According to DFT (LDA), Ca2MgNAs [P4/mmm] (at the lattice parameters of Ca2MgNSb) (remark: without LO-TO splitting) has a highest zone-center phonon frequency of 471 cm⁻¹.